First-principles data

## N1 Sr6 Zn2 in P21/c
DFT (r2SCAN) results
mean Bader basin volume (Sr): 27.7 Å³
mean Bader basin volume (Zn): 64.3 Å³
mean Bader basin volume (N): 22.5 Å³

## As1 K2 Pd3 in R-3m
DFT (r2SCAN) results
mean Bader charge (K): 0.71 e
mean Bader charge (Pd): -0.32 e
mean Bader charge (As): -0.46 e

## Sc1 Si1 Y1 in I4/mmm
DFT (r2SCAN) results
magnetisation: 0.14 T
spin polarisation at Fermi level: 44 %

## Pd1 Se2 in R-3m
r2SCAN+rVV10 results
nearest neighbours (Pd–Se): 2.51 Å